Relaxed structures from a DFT study of the reaction MoO2I2* → MoOI2* + O* on Mo(110) precovered with 10.7 NH per nm²

They can include metastable forms and reference structures, such as a clean host or a free molecule. Learned potentials proposed many of the starting structures, and made any amorphous part.

A slab (H12Mo64N12), relaxed in rev-vdW-DF2 with the first 32 atoms held:
88
Lattice="10.9074 0 0 -3.6358 10.2836 0 0 0 25" pbc="T T F"
Mo 0 0 6
Mo 2.727 0 6
Mo 5.454 0 6
Mo 8.181 0 6
Mo -0.909 2.571 6
Mo 1.818 2.571 6
Mo 4.545 2.571 6
Mo 7.272 2.571 6
Mo -1.818 5.142 6
Mo 0.909 5.142 6
Mo 3.636 5.142 6
Mo 6.363 5.142 6
Mo -2.727 7.713 6
Mo 0 7.713 6
Mo 2.727 7.713 6
Mo 5.454 7.713 6
Mo 0.909 1.285 8.226
Mo 3.636 1.285 8.226
Mo 6.363 1.285 8.226
Mo 9.089 1.285 8.226
Mo 0 3.856 8.226
Mo 2.727 3.856 8.226
Mo 5.454 3.856 8.226
Mo 8.181 3.856 8.226
Mo -0.909 6.427 8.226
Mo 1.818 6.427 8.226
Mo 4.545 6.427 8.226
Mo 7.272 6.427 8.226
Mo -1.818 8.998 8.226
Mo 0.909 8.998 8.226
Mo 3.636 8.998 8.226
Mo 6.363 8.998 8.226
Mo 5.439 0.002 10.449
Mo 10.876 0.022 10.409
Mo 8.156 0.068 10.443
Mo 7.251 2.638 10.442
Mo 6.348 5.22 10.435
Mo -2.723 7.737 10.447
Mo 0.029 7.661 10.429
Mo 2.705 7.747 10.442
Mo 4.501 2.572 10.5
Mo 9.986 2.575 10.452
Mo 0.919 5.096 10.498
Mo -1.812 5.163 10.476
Mo 3.583 5.169 10.492
Mo 5.439 7.795 10.453
Mo -0.9 10.226 10.468
Mo 1.828 2.525 10.559
Mo -1.838 8.859 12.549
Mo 5.341 4.244 12.642
Mo 0.908 1.141 12.701
Mo 6.294 1.655 12.672
Mo -1.036 6.37 12.662
Mo 7.136 6.499 12.718
Mo 4.385 6.84 12.663
Mo 0.969 8.581 12.72
Mo 6.311 9.054 12.706
Mo 3.515 9.39 12.678
Mo 3.766 0.89 12.758
Mo 9.059 1.366 12.77
Mo -0.085 3.758 12.77
Mo 8.066 3.938 12.763
Mo 1.847 5.956 12.804
Mo 2.799 3.392 12.968
N 4.709 2.589 13.749
N 3.76 5.151 13.716
N 2.69 7.686 13.748
N 1.825 10.248 13.759
N -0.362 2.07 13.999
N 7.715 2.322 14.021
N -1.366 4.819 13.977
N 6.757 4.922 13.993
N 5.88 7.481 13.977
N 5.011 10.01 13.979
N 2.326 1.61 14.062
N 1.351 4.375 14.094
H 3.724 5.191 14.746
H 4.727 2.541 14.778
H 2.732 7.725 14.778
H 1.878 10.213 14.789
H -0.324 2.108 15.025
H 7.701 2.343 15.048
H -1.415 4.861 15.001
H 6.702 4.969 15.017
H 5.819 7.502 15.001
H 4.997 10.006 15.006
H 2.209 1.627 15.083
H 1.185 4.382 15.11
